Computed values

Task: estimate the HSE06 ΔSCF on r2SCAN geometries result for an O atom (neighbours In at 2.00 Å (which has 5 O), In at 2.09 Å (5 O), In at 2.12 Å (6 O)) in amorphous multicomponent oxide with In, Ga and Zn cations in a mole ratio of 10:1:1 (pristine, quenched model 7) (remark: not checked against measurements; a learned potential made the glass).
Answer: O 1s core-level shift (CLS) from the mean O binding energy in the pristine film -0.22 eV

Task: estimate the r2SCAN ΔSCF result for a complex of a vacancy on the Sc sublattice and H at an interstitial site in cubic Sc₂O₃ (charge 0, on the Sc site with 6 O at 2.08 to 2.16 Å, atom: O with 1 O at 1.51 Å and 3 Sc at 2.17 to 2.31 Å, 4.3 Å from the defect) (remark: such values missed their lab check; less sure, as charge may have moved towards the hole).
Answer: O 1s core-level shift (CLS) referenced to the ideal bulk crystal 2.79 eV and final-state contribution to the O 1s core-level shift relative to the perfect crystal 0.00 eV